trigonal F6FeLi in P312 was studied in MACE-MPA-0 (machine-learned potential), where its K_0 equals 33 GPa.
Within PBEsol, AuSnAs in P3m1 is found to have a K_0 of 82 GPa.
Within PET-OMAD-S (machine-learned potential), hexagonal IrRu3 in P6_3/mmc is found to have a K_0 of 337 GPa.
Within PET-OMAD-S (machine-learned potential), tetragonal AgMgSn2 in P4/mmm is found to have a K_0 of 56 GPa.
Hf5NbAu2 in P-4m2 was studied in PBEsol, where its K_0 equals 150 GPa.
LaPdGaZn in R3m was studied in PET-OMAD-S (machine-learned potential), where its K_0 equals 70 GPa.
YOs in P63/mmc was studied in MACE-MPA-0 (machine-learned potential), where its K_0 equals 110 GPa.
Within PET-OMat-S (machine-learned potential), rhombohedral Al3Hf2Mo in R-3m is found to have a K_0 of 130 GPa.
orthorhombic Al2B2N5Sc in Imm2 was studied in PBEsol, where its K_0 equals 227 GPa.
monoclinic AsBa in C2/m was studied in PBEsol, where its K_0 equals 37 GPa.
tetragonal MoNi2Pt in I4/mmm was studied in PBEsol, where its K_0 equals 270 GPa.
Within PET-OMAD-S (machine-learned potential), tetragonal Au2BaCaMg in I-4m2 is found to have a K_0 of 42 GPa.
Within r2SCAN, monoclinic Al6AsSbTe4 in C2/m is found to have a K_0 of 62 GPa.
monoclinic CuRhTi in C2/c was studied in HSE06, where its K_0 equals 188 GPa.
Within PET-OMAD-S+D3(BJ) (machine-learned potential), orthorhombic BGa5P6 in Pmm2 is found to have a K_0 of 93 GPa.
Within HSE06, tetragonal Ge4HfTa2V4Zr in I4mm is found to have a K_0 of 187 GPa.